1. a-Ga0.8Ti0.2O1.6 on a GaN substrate: r2SCAN with hybrid band edges (remark: a learned potential made the glass) valence band offset (VBO, barrier for holes) 0.962 eV
2. TiN (110)/monolayer BiOCl junction: r2SCAN+rVV10 with HSE06 band edges (remark: the sheet didn't stay whole; this method failed a lab check: a barrier's change between two contacts, against spectra) Schottky barrier Φ_p 3.594 eV